According to transition-state theory on ωB97M-V//r²SCAN+rVV10, the reaction O-H* + HfCp2Cl2 → O-Hf(C5H5)Cl2* + CpH (HfCp2Cl2 = dichlorobis(cyclopentadienyl)hafnium) at a full inhibitor layer of (dimethylamino)trimethylsilane (bound by SiMe3(NMe2) + H* → SiC3H9* + C2H7N; 2.8 per nm²) on a-SiO2 with a surface OH coverage of 4.1 per nm² (supercell area 1.45 nm², p_gas = 10 Pa) (remark: not checked against measurements; a higher saddle may lie on the way; a spectator ligand has slipped on or left its metal; one patch of a glass that a learned potential made; the slab has a lower form; with estimated vibrations) has a lg(k/s⁻¹) for the reaction starting from the adsorbed state, 250 °C of -28.0.
At the transition-state theory on ωB97M-V//r²SCAN+rVV10 level, the reaction aniline → NHPh* + H* (by N-H scission) on a-Al2O3 with a surface OH coverage of 7.2 per nm² (supercell area 1.11 nm², p_gas = 10 Pa) (remark: r2SCAN+rVV10 missed its lab check on sticking probabilities; one patch of a glass that a learned potential made; other bonds change too; the slab has a lower form; with estimated vibrations) shows a lg(k/s⁻¹) for the reaction starting from the adsorbed state, 250 °C of -0.4.
At the transition-state theory on optB88-vdW//r²SCAN+rVV10 level, the reaction WF6 → WF5* + F* at a full inhibitor layer of acetylacetone (enol) (bound by Hacac + NH2* → C5H7O2* + NH3; 3.4 per nm²), less one molecule per cell, on NH2/NH-terminated amorphous Si3N4 (4.3 NH2/nm², 4.3 NH/nm²) (supercell area 1.16 nm², p_gas = 10 Pa) (remark: not checked against measurements; an unconfirmed saddle; its edge-sharing tetrahedra may be unusually reactive; one patch of a glass that a learned potential made; the slab has a lower form; with estimated vibrations) shows a lg(k/s⁻¹) for the reaction starting from the adsorbed state, 400 °C of 0.1.
According to transition-state theory on optB88-vdW//r²SCAN+rVV10, the reaction Hf(NMe2)4 → Hf(NMe2)3* + NMe2* (Hf(NMe2)4 = tetrakis(dimethylamido)hafnium) at a full inhibitor layer of pyrrole (bound by pyrrole → C4H4N* + ½ H2; 4.7 per nm²), less one molecule per cell, on bare W(110) slab (supercell area 1.48 nm², p_gas = 10 Pa) (remark: not checked against measurements; with estimated vibrations) has a lg(k/s⁻¹) for the reaction starting from the adsorbed state, 250 °C of -11.0.
At the transition-state theory on optB88-vdW//r²SCAN+rVV10 level, the reaction HfCp(NMe2)3 → Hf(C5H5)(NMe2)2* + NMe2* (HfCp(NMe2)3 = (cyclopentadienyl)tris(dimethylamido)hafnium) on Ru(0001), with a full layer of H in fcc hollows (1.01 nm² cell, gas at 10 Pa) (remark: r2SCAN+rVV10 missed its lab check on sticking probabilities; a lower path may exist; a lower, reacted state exists; another reaction may be faster; crowded by its periodic images; with estimated vibrations) shows a lg(k/s⁻¹) for the reaction starting from the adsorbed state, 250 °C of -6.1.
At the transition-state theory on HSE06-D3(BJ)//r²SCAN+rVV10 level, the reaction Ta(NMe2)5 → Ta(NMe2)4* + NMe2* (with one of the surface's OH pulled off it and onto the Ta, so that the unit has no bond to the surface; Ta(NMe2)5 = pentakis(dimethylamido)tantalum) on a-HfO2 with a surface OH coverage of 6.7 per nm² (supercell area 1.19 nm², p_gas = 10 Pa) (remark: r2SCAN+rVV10 missed its lab check on sticking probabilities; a lower, reacted state exists; one patch of a glass that a learned potential made; with estimated vibrations) shows a lg(k/s⁻¹) for the reaction starting from the adsorbed state, 250 °C of 3.4.